First-principles data

Task: estimate the DD-PBE0 on HSE06 geometries result for a Mg atom occupying an Al lattice site next to a Mg atom occupying an Al lattice site (MgAl–MgAl) in α-Al2O3 (space group R-3c, no. 167) (-1 charge state, S = 1/2, symmetry close to C1).
Answer: total spin population on the Al atoms -0.01 electrons, total spin population on the Mg atoms 0.00 electrons and total spin population on the O atoms 1.01 electrons

Task: estimate the hybrid DFT (HSE06) result for a Be atom occupying an Al lattice site next to an Y atom occupying an Al lattice site (BeAl–YAl) in AlN (0 charge state, S = 1/2, symmetry close to C1).
Answer: total spin population on the Al atoms 0.01 electrons, total spin population on the Be atoms -0.01 electrons, total spin population on the N atoms 0.94 electrons and total spin population on the Y atoms 0.06 electrons